DFT results

| Crystal | Symmetry | Case | Theory | Remark | Result |
|---|---|---|---|---|---|
| Cd3SnS3Se | P4/mmm, tetragonal | - | DFT (LDA) | - | mean density of states in a window of roughly ±0.2 eV centred on E_F 0.164 states/eV per atom |
| B2 TiRu | Pm-3m | -1.5% uniaxial strain along [111] | hybrid DFT (HSE06) | - | mean density of states in a window of roughly ±0.2 eV centred on E_F 0.152 states/eV per atom; avg. Fermi velocity v_F 8.654 10⁵ m/s |
| C15 ZrW2 | - | - | optB88-vdW | - | mean density of states in a window of roughly ±0.2 eV centred on E_F 0.464 states/eV per atom |
| TiTaV2C4 | C2/m, monoclinic | - | DFT (r2SCAN) | - | mean density of states in a window of roughly ±0.2 eV centred on E_F 0.441 states/eV per atom |
| TaIr3Ga2 | P4/mmm | at 5 GPa | r2SCAN+SOC | - | mean density of states in a window of roughly ±0.2 eV centred on E_F 0.259 states/eV per atom |
| V5Se4 | I4/m, tetragonal | lattice fixed to that of Cr5Se4 | DFT (r2SCAN) | - | mean density of states in a window of roughly ±0.2 eV centred on E_F 0.584 states/eV per atom |
| PtPd2Zn6 | C2/m, monoclinic | - | HISS | - | mean density of states in a window of roughly ±0.2 eV centred on E_F 0.189 states/eV per atom |
| NbW7 | P4/mmm, tetragonal | - | DFT-PBEsol | - | mean density of states in a window of roughly ±0.2 eV centred on E_F 0.374 states/eV per atom |
| GdH3 | P63/mmc, hexagonal | ε_biax = +1% in the (0001) plane | DFT-PBEsol | - | mean density of states in a window of roughly ±0.2 eV centred on E_F 0.039 states/eV per atom; electron spin polarization in an energy window around E_F 33.29 %; max. atomic spin moment m_s 6.800 μ_B; E_strained − E_unstrained 1.302 meV per atom; average of the two in-plane principal stresses (tension taken as positive) 2.479 GPa |
| Mg2La3Sn | Cmmm, orthorhombic | [010] axis strained uniaxially by +1.2% | DFT (r2SCAN) | - | mean density of states in a window of roughly ±0.2 eV centred on E_F 0.909 states/eV per atom; E_strained − E_unstrained 0.502 meV per atom; uniaxial stress (+ tensile, − compressive) 0.437 GPa |
| RhPt8 | I4/mmm | +1.5% uniaxial strain along [001], other dimensions held | DFT-PBEsol | - | mean density of states in a window of roughly ±0.2 eV centred on E_F 1.883 states/eV per atom; E_strained − E_unstrained 3.945 meV per atom; uniaxial stress (+ tensile, − compressive) 5.324 GPa |
| Y3PdNiCuSi3 | P-6, hexagonal | ε_biax = -2.4% in the (0001) plane | DFT-PBEsol | - | mean density of states in a window of roughly ±0.2 eV centred on E_F 0.390 states/eV per atom; E_strained − E_unstrained 10.12 meV per atom; average of the two in-plane principal stresses (tension taken as positive) -4.052 GPa |
| FeTi2Te4 | C2/m | - | DFT-PBEsol | - | mean density of states in a window of roughly ±0.2 eV centred on E_F 0.706 states/eV per atom |
| Ni3Sb4 | C2/m, monoclinic | pressurized to 5 GPa | DFT-PBEsol | - | mean density of states in a window of roughly ±0.2 eV centred on E_F 0.466 states/eV per atom |
| Ti6Sc2N | P-3m1, trigonal | - | DFT (LDA) | doubtful: the average over energy may be far from the value at the Fermi level itself, and can even change the other way | mean density of states in a window of roughly ±0.2 eV centred on E_F 1.161 states/eV per atom |
| CdRhCo2C | P4/mmm | - | DFT-PBEsol | - | mean density of states in a window of roughly ±0.2 eV centred on E_F 0.787 states/eV per atom; electron spin polarization in an energy window around E_F -64.07 %; max. atomic spin moment m_s 0.534 μ_B; E_MAE (easy axis > 0) -0.035 meV per atom; magnetocrystalline anisotropy energy density (positive for an easy axis) -0.484 MJ/m³; orbital part of the moment on the most strongly magnetic element 0.002 μ_B |